DFT results

* oxygen vacancy, low-density amorphous InGaZnO4, 5.53 g/cc, realization no. 8 of the 168-atom cell: HSE (remark: a learned potential made the glass; not checked against measurements; the RPA puts such levels lower in energy) depth of the thermodynamic transition level ε(+2/0) below the CBM, using the most stable site for each charge 0.15 eV